Computed values

r2SCAN run on LaZrTaO6 [P42nm] finished: density ρ = 6.715 g/cm³, avg. NN distance rNN = 2.049 Å, lattice parameter a = 4.993 Å, cell length c = 10.06 Å, mean distance between the lanthanum site and the 6 closest atoms = 2.400 Å
r2SCAN run on ordered Cd0.4Mg0.6S0.2Te0.8 [R3m] finished: density ρ = 4.326 g/cm³, avg. NN distance rNN = 2.720 Å, lattice parameter a = 4.499 Å, cell length c = 55.19 Å, mean distance between the magnesium site and the 4 closest atoms = 2.780 Å
r2SCAN run on ordered Zn0.75Cd0.25S [P-43m] finished: density ρ = 4.333 g/cm³, avg. NN distance rNN = 2.369 Å, lattice parameter a = 5.511 Å, average nearest-neighbor distance around Zn (CN = 4) = 2.349 Å, average nearest-neighbor distance around Cd (CN = 4) = 2.506 Å
r2SCAN run on NaSrTlCl6 [P312] finished: density ρ = 3.335 g/cm³, avg. NN distance rNN = 2.680 Å, lattice parameter a = 7.025 Å, cell length c = 6.148 Å, mean distance between the sodium site and the 6 closest atoms = 2.892 Å
r2SCAN run on Ag2SiTeO6 [R3] finished: density ρ = 6.317 g/cm³, avg. NN distance rNN = 1.932 Å, lattice parameter a = 4.980 Å, cell length c = 17.16 Å, mean radius of the first coordination shell around the silver site = 2.472 Å
r2SCAN run on BaCaZnAg [Amm2] finished: density ρ = 4.601 g/cm³, avg. NN distance rNN = 2.987 Å, lattice parameter a = 4.672 Å, lattice constant b = 4.495 Å, cell length c = 12.05 Å, mean distance between the zinc site and the 9 closest atoms = 3.230 Å
r2SCAN run on MgZnHg4Se4Te2 [Cm] finished: density ρ = 6.830 g/cm³, avg. NN distance rNN = 2.595 Å, lattice parameter a = 7.563 Å, lattice constant b = 13.15 Å, cell length c = 7.156 Å, conventional-cell β = 90.19 °
r2SCAN run on Sc4P3S [Cmmm] finished: density ρ = 3.417 g/cm³, avg. NN distance rNN = 2.632 Å, lattice parameter a = 7.490 Å, lattice constant b = 10.58 Å, cell length c = 3.740 Å, mean distance between the phosphorus site and the 6 closest atoms = 2.637 Å
r2SCAN run on ordered Ta0.5Nb0.5TiC [P3m1] finished: density ρ = 8.087 g/cm³, avg. NN distance rNN = 2.152 Å, lattice parameter a = 3.079 Å, cell length c = 9.847 Å, mean distance between the titanium site and the 3 closest atoms = 2.137 Å
r2SCAN run on ordered SrSn2Sb1.5As0.5 [Cm] finished: density ρ = 5.727 g/cm³, avg. NN distance rNN = 2.966 Å, lattice parameter a = 18.71 Å, lattice constant b = 4.443 Å, cell length c = 7.680 Å, conventional-cell β = 97.96 °
r2SCAN run on HfNbV2C4 [P2/m] finished: density ρ = 8.437 g/cm³, avg. NN distance rNN = 2.149 Å, lattice parameter a = 5.315 Å, lattice constant b = 3.091 Å, cell length c = 5.356 Å, conventional-cell β = 109.6 °
r2SCAN run on ordered AlP0.25As0.75 [Pmm2] finished: density ρ = 3.390 g/cm³, avg. NN distance rNN = 2.418 Å, lattice parameter a = 3.979 Å, lattice constant b = 7.959 Å, cell length c = 5.625 Å, mean distance between the aluminum site and the 4 closest atoms = 2.437 Å
r2SCAN run on ZrCoAs [F-43m], -1.2% (001) biaxial strain finished: density ρ = 7.772 g/cm³, avg. NN distance rNN = 2.500 Å, smallest first-neighbour distance of zirconium = 2.500 Å, distance from Zr to its farthest first-shell neighbor = 2.500 Å, lattice strain Δd/d0 of the (001) planes = 0.815 %
PBEsol run on TiNbRu6 [P4/mmm] finished: density ρ = 11.06 g/cm³, avg. NN distance rNN = 2.692 Å, lattice parameter a = 3.835 Å, cell length c = 7.626 Å, mean distance between the niobium site and the 12 closest atoms = 2.719 Å
r2SCAN run on Sc3Ru2Cd [P4/mmm] finished: density ρ = 6.841 g/cm³, avg. NN distance rNN = 2.799 Å, lattice parameter a = 3.252 Å, cell length c = 10.31 Å, mean distance between the cadmium site and the 14 closest atoms = 3.207 Å
r2SCAN run on Sc2GeS [P63/mmc] finished: density ρ = 4.083 g/cm³, avg. NN distance rNN = 2.691 Å, lattice parameter a = 3.764 Å, cell length c = 12.90 Å, mean distance between the sulfur site and the 6 closest atoms = 2.738 Å